HSE06 on r²SCAN geometries predicts that an O atom (neighbours Ga at 1.94 Å (which has 4 O), Ga at 2.04 Å (5 O), In at 2.05 Å (3 O); 3.24 Å from the defect) at an O vacancy holding one H (charge 0; as H on metal; the missing O was bonded to 3 Ga; nearest metals Ga at 1.8 Å, In at 2.0 Å, Ga at 2.7 Å, Ga at 3.3 Å and Ga at 3.4 Å) in amorphous In-Ga oxide (In:Ga = 1:1) (remark: a learned potential made the glass; this form is never the stable one in HSE06) has a net s spin on the atom (in its PAW sphere) of 0.003 electrons and a net p spin on the atom (in its PAW sphere) of 0.050 electrons. DFT (r2SCAN) predicts that an O atom (neighbours Ga at 1.87 Å (which has 4 O), In at 2.13 Å (4 O), In at 2.15 Å (4 O); 3.08 Å from the defect) at an O vacancy (charge +1; the missing O was bonded to 1 In, 1 Ga and 1 Zn; nearest metals Zn at 1.9 Å, In at 2.1 Å, Ga at 2.1 Å, Ga at 3.1 Å and Zn at 3.7 Å) in low-density amorphous structure of InGaZnO4 at 4.75 grams per cubic centimetre (remark: a learned potential made the glass; this form is never the stable one in HSE06) has a net s spin on the atom (in its PAW sphere) of 0.012 electrons and a net p spin on the atom (in its PAW sphere) of 0.070 electrons. LAK on r²SCAN geometries gives an H atom (neighbours Zn at 1.74 Å (which has 4 O), Zn at 1.76 Å (4 O); nearest O at 2.30 and 2.36 Å) with the most spin in its sphere at interstitial H (charge 0; as H on metal; nearest metals Zn at 1.7 Å, Zn at 1.8 Å, In at 3.0 Å, In at 3.1 Å and Zn at 3.2 Å) in amorphous In-Zn oxide (In:Zn = 1:1) (remark: a learned potential made the glass; the structure isn't a minimum in HSE06; this form is never the stable one in HSE06) a net s spin on the atom (in its PAW sphere) of 0.175 electrons. HSE06 on r²SCAN geometries predicts that a Zn atom (neighbours O at 1.95, 1.97, 2.10, 2.11 and 2.48 Å; nearest metal Zn at 2.85 Å; 4.31 Å from the defect) at interstitial H (charge 0; as H on metal; nearest metals Zn at 1.7 Å, In at 2.0 Å, Zn at 2.7 Å, In at 2.8 Å and Zn at 3.2 Å) in amorphous indium gallium zinc oxide with an atomic ratio of In:Ga:Zn = 1:1:4 (remark: a learned potential made the glass; the structure isn't a minimum in HSE06; this form is never the stable one in HSE06) has a net s spin on the atom (in its PAW sphere) of -0.003 electrons, a net p spin on the atom (in its PAW sphere) of -0.001 electrons and a net d spin on the atom (in its PAW sphere) of 0.009 electrons. HSE06 on r²SCAN geometries gives a Ga atom (neighbours O at 1.83, 1.84, 1.86 and 1.88 Å; nearest metal Zn at 2.93 Å; 4.13 Å from the defect) at an O vacancy (charge +1; the missing O was bonded to 2 Ga and 1 Zn; nearest metals Ga at 1.6 Å, Zn at 2.0 Å, Ga at 2.5 Å, Ga at 2.8 Å and Ga at 3.2 Å) in amorphous gallium-zinc oxide (5:1 Ga:Zn) (remark: a learned potential made the glass; this form is never the stable one in HSE06) a net s spin on the atom (in its PAW sphere) of 0.003 electrons, a net p spin on the atom (in its PAW sphere) of 0.003 electrons and a net d spin on the atom (in its PAW sphere) of 0.001 electrons. HSE06 on r²SCAN geometries gives an O atom (neighbours Ga at 1.86 Å (which has 4 O), Ga at 1.88 Å (3 O), Zn at 1.97 Å (4 O); 2.87 Å from the defect) at an O vacancy (charge +1; the missing O was bonded to 2 Ga and 1 Zn; nearest metals Ga at 1.7 Å, Zn at 2.9 Å, Ga at 3.0 Å, Ga at 3.1 Å and Ga at 3.3 Å) in amorphous In-Ga-Zn oxide (In:Ga:Zn = 1:3:2) (remark: a learned potential made the glass; this form is never the stable one in HSE06) a net s spin on the atom (in its PAW sphere) of 0.009 electrons and a net p spin on the atom (in its PAW sphere) of 0.050 electrons. LAK on r²SCAN geometries predicts that an In atom (neighbours O at 2.08, 2.13, 2.21, 2.21 and 2.27 Å; nearest metal Zn at 3.30 Å; 5.21 Å from the defect) at an O vacancy holding two H (charge +1; as H2; the missing O was bonded to 2 In, 1 Ga and 1 Zn; nearest metals Ga at 2.0 Å, Zn at 2.6 Å, In at 2.8 Å, In at 3.1 Å and In at 3.6 Å) in amorphous indium gallium zinc oxide with an atomic ratio of In:Ga:Zn = 3:2:1 (remark: a learned potential made the glass; it may ionize in a larger cell; this form is never the stable one in HSE06) has a net s spin on the atom (in its PAW sphere) of 0.014 electrons, a net p spin on the atom (in its PAW sphere) of 0.006 electrons and a net d spin on the atom (in its PAW sphere) of 0.001 electrons. LAK on r²SCAN geometries gives a Zn atom (neighbours O at 1.88, 1.91 and 1.94 Å; H at 1.73 Å; nearest metal Ga at 2.85 Å; 1.73 Å from the defect) at interstitial H (charge 0; as H on metal; nearest metals Zn at 1.7 Å, Zn at 2.0 Å, Ga at 2.6 Å, Ga at 3.3 Å and In at 3.3 Å) in amorphous indium gallium zinc oxide with an atomic ratio of In:Ga:Zn = 1:1:2 (remark: a learned potential made the glass; the structure isn't a minimum in HSE06; this form is never the stable one in HSE06) a net s spin on the atom (in its PAW sphere) of -0.011 electrons, a net p spin on the atom (in its PAW sphere) of 0.012 electrons and a net d spin on the atom (in its PAW sphere) of 0.055 electrons. LAK on r²SCAN geometries gives an O atom (neighbours Ga at 1.85 Å (which has 4 O), Ga at 1.89 Å (4 O), Ga at 1.97 Å (3 O); 3.5 Å from the defect) at an O vacancy holding one H (charge 0; as H on metal; the missing O was bonded to 1 Ga and 3 Zn; nearest metals Ga at 1.6 Å, Zn at 2.0 Å, Zn at 2.1 Å, Zn at 2.8 Å and Ga at 3.2 Å) in amorphous gallium-zinc oxide (1:5 Ga:Zn) (remark: a learned potential made the glass; this form is never the stable one in HSE06) a net s spin on the atom (in its PAW sphere) of 0.006 electrons and a net p spin on the atom (in its PAW sphere) of 0.038 electrons. HSE06 on r²SCAN geometries predicts that an In atom (neighbours O at 2.12, 2.13, 2.15, 2.16 and 2.28 Å; nearest metal In at 3.08 Å; 2.23 Å from the defect) at an O vacancy (charge +1; the missing O was bonded to 2 In and 1 Ga; nearest metals In at 1.9 Å, Ga at 2.2 Å, In at 2.2 Å, Zn at 3.8 Å and In at 3.9 Å) in amorphous indium gallium zinc oxide with an atomic ratio of In:Ga:Zn = 2:1:1 (remark: a learned potential made the glass; this form is never the stable one in HSE06) has a net s spin on the atom (in its PAW sphere) of 0.004 electrons, a net p spin on the atom (in its PAW sphere) of 0.009 electrons and a net d spin on the atom (in its PAW sphere) of 0.007 electrons. DFT (r2SCAN) gives a Ga atom (neighbours O at 1.86, 1.93, 1.98 and 1.99 Å; nearest metal Ga at 2.83 Å; 1.75 Å from the defect) with the most spin in its sphere at an O vacancy (charge +1; the missing O was bonded to 1 Ga and 2 Zn; nearest metals Ga at 1.8 Å, Zn at 2.1 Å, Zn at 2.3 Å, Zn at 3.2 Å and Ga at 3.4 Å) in amorphous Ga-Zn oxide (Ga:Zn = 1:2) (remark: a learned potential made the glass; it may ionize in a larger cell; this form is never the stable one in HSE06) a net s spin on the atom (in its PAW sphere) of 0.077 electrons, a net p spin on the atom (in its PAW sphere) of 0.056 electrons and a net d spin on the atom (in its PAW sphere) of 0.008 electrons. LAK on r²SCAN geometries predicts that an O atom (neighbours Ga at 1.87 Å (which has 5 O), Ga at 1.89 Å (5 O), Ga at 1.93 Å (3 O); 2.9 Å from the defect) at an O vacancy (charge +1; the missing O was bonded to 3 Ga; nearest metals Ga at 1.6 Å, Ga at 2.8 Å, Ga at 2.9 Å, Ga at 3.2 Å and Ga at 3.3 Å) in Ga2O3 in the amorphous state (remark: a learned potential made the glass; this form is never the stable one in HSE06) has a net s spin on the atom (in its PAW sphere) of 0.004 electrons and a net p spin on the atom (in its PAW sphere) of 0.052 electrons. DFT (r2SCAN) gives an H atom (neighbours Ga at 1.87 Å (which has 4 O); nearest O at 2.55 and 2.75 Å; H at 0.908 Å) at an O vacancy holding two H (charge +1; as H2; the missing O was bonded to 1 In and 2 Ga; nearest metals Ga at 2.1 Å, In at 2.5 Å, Ga at 2.6 Å, Ga at 2.9 Å and Ga at 3.4 Å) in amorphous indium gallium zinc oxide with an atomic ratio of In:Ga:Zn = 1:4:1 (remark: a learned potential made the glass; this form is never the stable one in HSE06) a net s spin on the atom (in its PAW sphere) of 0.067 electrons. HSE06 on r²SCAN geometries gives an In atom (neighbours O at 2.05, 2.08, 2.11, 2.17 and 2.26 Å; nearest metal Zn at 3.23 Å; 4.68 Å from the defect) at an O vacancy (charge +1; the missing O was bonded to 1 In, 1 Ga and 1 Zn; nearest metals Ga at 1.6 Å, Zn at 1.7 Å, In at 2.3 Å, Zn at 3.4 Å and In at 3.5 Å) in amorphous indium gallium zinc oxide with an atomic ratio of In:Ga:Zn = 5:1:3 (remark: a learned potential made the glass; it may ionize in a larger cell; this form is never the stable one in HSE06) a net s spin on the atom (in its PAW sphere) of 0.004 electrons, a net p spin on the atom (in its PAW sphere) of 0.004 electrons and a net d spin on the atom (in its PAW sphere) of 0.001 electrons. HSE06 on r²SCAN geometries predicts that an O atom (neighbours Zn at 1.85 Å (which has 3 O), In at 2.06 Å (4 O), In at 2.10 Å (6 O); 3.24 Å from the defect) at an O vacancy holding one H (charge 0; as H on metal; the missing O was bonded to 1 In and 2 Ga; nearest metals In at 2.0 Å, Zn at 2.2 Å, In at 3.1 Å, Ga at 3.2 Å and Ga at 3.2 Å) in amorphous indium gallium zinc oxide with an atomic ratio of In:Ga:Zn = 2:3:1 (remark: a learned potential made the glass; this form is never the stable one in HSE06) has a net s spin on the atom (in its PAW sphere) of 0.008 electrons and a net p spin on the atom (in its PAW sphere) of 0.051 electrons. HSE06 on r²SCAN geometries predicts that a Ga atom (neighbours O at 1.78, 1.83 and 1.87 Å; nearest metal Ga at 2.83 Å; 2.29 Å from the defect) at an O vacancy holding one H (charge 0; as H on metal; the missing O was bonded to 2 Ga and 1 Zn; nearest metals Zn at 1.9 Å, Ga at 1.9 Å, Ga at 2.3 Å, Zn at 3.3 Å and Ga at 3.3 Å) in amorphous gallium-zinc oxide (1:1 Ga:Zn) (remark: a learned potential made the glass; this form is never the stable one in HSE06) has a net s spin on the atom (in its PAW sphere) of 0.030 electrons, a net p spin on the atom (in its PAW sphere) of 0.069 electrons and a net d spin on the atom (in its PAW sphere) of 0.017 electrons. LAK on r²SCAN geometries predicts that an In atom (neighbours O at 2.14, 2.15, 2.26 and 2.26 Å; H at 2.23 Å; nearest metal Zn at 3.02 Å; 1.71 Å from the defect) with the most spin in its sphere at an O vacancy holding one H (charge 0; as H on metal; the missing O was bonded to 2 In, 1 Ga and 1 Zn; nearest metals In at 1.7 Å, Zn at 1.9 Å, Ga at 2.5 Å, In at 2.7 Å and Zn at 3.9 Å) in amorphous indium gallium zinc oxide with an atomic ratio of In:Ga:Zn = 1:2:1 (remark: a learned potential made the glass; this form is never the stable one in HSE06) has a net s spin on the atom (in its PAW sphere) of 0.099 electrons, a net p spin on the atom (in its PAW sphere) of 0.065 electrons and a net d spin on the atom (in its PAW sphere) of 0.002 electrons. DFT (r2SCAN) gives a Ga atom (neighbours O at 1.84, 1.90 and 1.91 Å; nearest metal Ga at 2.82 Å; 1.92 Å from the defect) with the most spin in its sphere at an O vacancy holding one H (charge 0; as H on metal; the missing O was bonded to 3 Ga; nearest metals Ga at 1.7 Å, Ga at 1.9 Å, Ga at 2.2 Å, Zn at 3.1 Å and Ga at 3.1 Å) in amorphous gallium-zinc oxide (2:1 Ga:Zn) (remark: a learned potential made the glass; this form is never the stable one in HSE06) a net s spin on the atom (in its PAW sphere) of 0.124 electrons, a net p spin on the atom (in its PAW sphere) of 0.105 electrons and a net d spin on the atom (in its PAW sphere) of 0.006 electrons. HSE06 on r²SCAN geometries gives an O atom (neighbours Ga at 1.85 Å (which has 4 O), Zn at 1.93 Å (4 O), Zn at 1.98 Å (4 O); H at 2.18 Å; 2.18 Å from the defect) at interstitial H (charge 0; as H on metal; nearest metals Zn at 1.8 Å, Zn at 1.8 Å, Ga at 2.9 Å, Ga at 2.9 Å and Zn at 3.2 Å) in amorphous indium gallium zinc oxide with an atomic ratio of In:Ga:Zn = 1:3:6 (remark: a learned potential made the glass; the structure isn't a minimum in HSE06; this form is never the stable one in HSE06) a net s spin on the atom (in its PAW sphere) of 0.007 electrons and a net p spin on the atom (in its PAW sphere) of 0.189 electrons. HSE06 on r²SCAN geometries predicts that an In atom (neighbours O at 2.05, 2.21, 2.23, 2.23, 2.33 and 2.52 Å; nearest metal In at 3.11 Å; 6.82 Å from the defect) at an O vacancy holding one H (charge 0; as H on metal; the missing O was bonded to 3 In and 1 Zn; nearest metals Zn at 2.1 Å, In at 2.1 Å, In at 2.2 Å, In at 2.4 Å and In at 3.4 Å) in amorphous indium-zinc oxide (5:1 In:Zn) (remark: a learned potential made the glass; it may ionize in a larger cell; this form is never the stable one in HSE06) has a net s spin on the atom (in its PAW sphere) of 0.002 electrons, a net p spin on the atom (in its PAW sphere) of 0.001 electrons and a net d spin on the atom (in its PAW sphere) of 0.001 electrons. HSE06 on r²SCAN geometries gives an H atom (neighbours Zn at 1.73 Å (which has 3 O), In at 1.90 Å (5 O); nearest O at 2.74 and 2.83 Å) at an O vacancy holding one H (charge 0; as H on metal; the missing O was bonded to 3 In; nearest metals In at 1.9 Å, In at 2.1 Å, In at 2.5 Å, Zn at 2.6 Å and In at 3.6 Å) in amorphous indium gallium zinc oxide with an atomic ratio of In:Ga:Zn = 3:1:1 (remark: a learned potential made the glass; this form is never the stable one in HSE06) a net s spin on the atom (in its PAW sphere) of 0.029 electrons. HSE06 on r²SCAN geometries gives an In atom (neighbours O at 2.15, 2.18, 2.21, 2.25, 2.25 and 2.25 Å; nearest metal Zn at 2.98 Å; 3.53 Å from the defect) at an O vacancy (charge +1; the missing O was bonded to 2 In and 2 Zn; nearest metals In at 1.8 Å, Zn at 2.0 Å, In at 2.6 Å, Zn at 3.0 Å and Zn at 3.0 Å) in amorphous indium-zinc oxide (1:2 In:Zn) (remark: a learned potential made the glass; this form is never the stable one in HSE06) a net s spin on the atom (in its PAW sphere) of -0.001 electrons, a net p spin on the atom (in its PAW sphere) of -0.002 electrons and a net d spin on the atom (in its PAW sphere) of -0.001 electrons. DFT (r2SCAN) gives an In atom (neighbours O at 2.12, 2.15, 2.16, 2.18 and 2.25 Å; H at 2.12 Å; nearest metal In at 3.19 Å; 2.12 Å from the defect) at interstitial H (charge 0; as H on metal; nearest metals Zn at 1.7 Å, In at 2.1 Å, Zn at 3.0 Å, Zn at 3.3 Å and In at 3.4 Å) in amorphous indium-zinc oxide (2:1 In:Zn) (remark: a learned potential made the glass; the structure isn't a minimum in HSE06; this form is never the stable one in HSE06) a net s spin on the atom (in its PAW sphere) of -0.008 electrons, a net p spin on the atom (in its PAW sphere) of 0.003 electrons and a net d spin on the atom (in its PAW sphere) of 0.015 electrons. DFT (r2SCAN) gives a Ga atom (neighbours O at 1.84, 1.85, 1.90 and 2.00 Å; nearest metal In at 3.03 Å; 1.97 Å from the defect) at an O vacancy (charge +1; the missing O was bonded to 1 In and 2 Ga; nearest metals Ga at 2.0 Å, In at 2.1 Å, Ga at 2.6 Å, Ga at 2.9 Å and In at 3.6 Å) in amorphous In-Ga oxide (In:Ga = 2:1) (remark: a learned potential made the glass; the structure isn't a minimum in HSE06; it may ionize in a larger cell; this form is never the stable one in HSE06) a net s spin on the atom (in its PAW sphere) of 0.027 electrons, a net p spin on the atom (in its PAW sphere) of 0.023 electrons and a net d spin on the atom (in its PAW sphere) of 0.009 electrons. DFT (r2SCAN) gives a Zn atom (neighbours O at 1.93, 1.94, 2.11 and 2.17 Å; H at 2.05 Å; nearest metal Zn at 2.87 Å; 2.05 Å from the defect) at interstitial H (charge 0; as H on metal; nearest metals Zn at 1.7 Å, Zn at 1.8 Å, Zn at 2.1 Å, Zn at 3.5 Å and Ga at 3.5 Å) in amorphous indium gallium zinc oxide with an atomic ratio of In:Ga:Zn = 2:1:3 (remark: a learned potential made the glass; the structure isn't a minimum in HSE06; this form is never the stable one in HSE06) a net s spin on the atom (in its PAW sphere) of -0.003 electrons, a net p spin on the atom (in its PAW sphere) of 0.001 electrons and a net d spin on the atom (in its PAW sphere) of 0.019 electrons.